BaCa4Te5 [C2/m], electrons by r2SCAN with spin–orbit coupling -> Seebeck coefficient at 900 K and a carrier concentration of 1e+18 cm⁻³ -630 μV K⁻¹, Seebeck coefficient at 900 K and a carrier concentration of 1e+19 cm⁻³ -433 μV K⁻¹, Seebeck coefficient at 900 K and a carrier concentration of 1e+20 cm⁻³ -239 μV K⁻¹, Seebeck coefficient at 900 K and a carrier concentration of 1e+21 cm⁻³ -75 μV K⁻¹
InGa2As3 [Cc] by r2SCAN+rVV10 and r2SCAN (remark: signs depend on the cell's orientation) -> piezoelectric stress coefficient e11 -0.12 C/m², piezoelectric stress coefficient e12 0.12 C/m², piezoelectric stress coefficient e13 0.00 C/m², piezoelectric stress coefficient e15 -0.09 C/m², piezoelectric stress coefficient e24 -0.08 C/m², piezoelectric stress coefficient e26 0.11 C/m²
triclinic SrSbF₇ [P-1] by r²SCAN -> root mean square displacement (RMSD) of Sr along the crystallographic a axis at 298 K 0.102 angstrom, rms displacement of Sr along the b axis at 298 K 0.113 angstrom, rms displacement of Sr along c at 298 K 0.118 angstrom, root mean square displacement (RMSD) of Sb along the crystallographic a axis at 298 K 0.108 angstrom, rms displacement of Sb along the b axis at 298 K 0.101 angstrom, rms displacement of Sb along c at 298 K 0.113 angstrom
tetragonal ordered BeSn₀.₅Ge₀.₅As₂ [I-4] by r²SCAN -> mean linear CTE at 300 K 6.4 10⁻⁶/K, mean α_L (300–1000 K) 7.5 10⁻⁶/K, fully quasi-harmonic thermal expansion coefficient at 300 K 6.5 10⁻⁶/K, mean Gruneisen coefficient γ(300 K) 0.79, rate of pressure rise with temperature at constant volume at 300 K 1.3 MPa/K, ZPE-induced relative change in equilibrium volume 0.60 % of volume
trigonal AgMgCrF₆ [P-31c] by r2SCAN+U -> rms displacement of F along c at 298 K 0.142 angstrom, F RMS displacement ⊥ c at 298 K 0.122 angstrom
rhombohedral CoMn₃O₈ [R-3m], absolute temperature 300 K by r2SCAN+U+rVV10 -> median free path ℓ of the phonons that carry heat 100 nm, median speed of heat-carrying phonons 5.1 km/s, thermal-conductivity-weighted median phonon lifetime 17 ps
rhombohedral NaBa₃NbO₆ [R-3c], absolute temperature 600 K by r²SCAN -> median free path ℓ of the phonons that carry heat 18 nm, median speed of heat-carrying phonons 2.5 km/s, thermal-conductivity-weighted median phonon lifetime 7.0 ps
orthorhombic K₂AuP [Cmcm], absolute temperature 300 K by r2SCAN+rVV10 -> percentage ratio of third-order to harmonic forces under classical thermal sampling 26, percentage contribution of four-phonon processes to the scattering of heat-carrying phonons 14, percentage contribution of tunneling to thermal conductivity 8